{"compound": "hexagonal AmCl3", "space_group": "P63/m", "system": "neutral O interstitial defect, 24-atom supercell, referenced to the pure elements", "method": "r2SCAN meta-GGA", "remark": "doubtful: the cell isn't fully relaxed", "ΔEf [eV]": 2.7}
{"compound": "tetragonal InNi2Pu2", "space_group": "P4/mbm", "method": "r2SCAN meta-GGA", "remark": "not the ground state", "magnetization M [μ_B/atom]": 2.1}
{"compound": "orthorhombic Sn2Ga3IrScY2", "space_group": "Amm2", "method": "DFT (PBEsol)", "formation enthalpy [eV/atom]": -0.7}
{"compound": "monoclinic LaBa3O4", "space_group": "C2/m", "method": "DFT-LDA", "remark": "doubtful: it includes the strain energy of another functional's geometry", "formation enthalpy [eV/atom]": -3.0}
{"compound": "monoclinic TiZr2SiO8", "space_group": "Pm", "method": "r2SCAN meta-GGA", "remark": "doubtful: the cell and its end members may not have kept one structure", "energy of mixing ΔE_mix (reference states: ZrTiO4 and ZrSiO4, both in space group Pmn21) [meV/atom]": 1.323}
{"compound": "hexagonal InRhY", "space_group": "P-62m", "method": "DFT-LDA", "density of states within about 0.2 eV of the Fermi energy [states/eV per atom]": 0.671}
{"compound": "Ca4Ag2CN", "space_group": "Amm2", "method": "PET-MAD-S 1.6 (machine-learned potential)", "vt (polycrystal) [km s⁻¹]": 2.457, "Debye temperature (elastic) [K]": 294.9}
{"compound": "orthorhombic In3AuLa", "space_group": "Fmm2", "method": "PBEsol+SOC", "density of states within about 0.4 eV of the Fermi energy [states/eV per atom]": 0.327}
{"compound": "NbWMo4", "space_group": "Cmm2", "method": "PET-OMat-S (machine-learned potential)", "formation enthalpy [eV/atom]": 0.0}
{"compound": "PdGaO2", "space_group": "R-3m", "method": "PBEsol+DMFT", "max. long-lived d moment (PM state) [μ_B]": 0.090, "maximum short-time (τ = 0) d-shell moment [μ_B]": 0.884, "quasi-particle mass in units of the bare band mass": 1.286}
{"compound": "orthorhombic CaBaSi", "space_group": "Pnma", "system": "(010)-oriented surface, thickness t = 10.0 Å", "method": "rMS-RPBEl", "remark": "doubtful: it includes the strain energy of another functional's geometry", "surface energy per unit area [J/m²]": 0.6}
{"compound": "ZnNi4", "system": "(110)-oriented slab, approximately 12 Å thick, {210} in cubic notation, with cobalt replacing the outermost nickel", "method": "DFT (PBEsol)", "density of states within about 0.2 eV of the Fermi energy [states/eV per atom]": 1.509, "spin polarization near EF [%]": -66.35, "highest spin moment of any atom [μ_B]": 1.851}
{"compound": "monoclinic Ti6CN3", "space_group": "P21/m", "method": "PET-OMat-S (machine-learned potential)", "B0 [GPa]": 200}
{"compound": "trigonal Y2Cs2S3Te", "space_group": "P3m1", "system": "(11-20)-oriented surface, thickness t = 4.1 Å", "method": "r2SCAN+D3(BJ)", "valence band maximum below the vacuum level [eV]": 4.9}
{"compound": "keithconnite (Pd20Te7)", "system": "Cu substituting for Pd (site 3 of 4), substitution level 1/20", "method": "r2SCAN meta-GGA", "energy of substitution [eV]": 0.5}
{"compound": "zircon-type VLuO4", "space_group": "I41/amd", "system": "In substituting for Lu, substitution level 1/6", "method": "HSE06 hybrid DFT", "theoretical width of the largest electronic gap close to EF [eV]": 4.625, "theoretical energy gap between occupied and unoccupied states [eV]": 4.625, "experiment": "undoped VLuO4 (I41/amd): band gap = 3.8 eV (single crystal)"}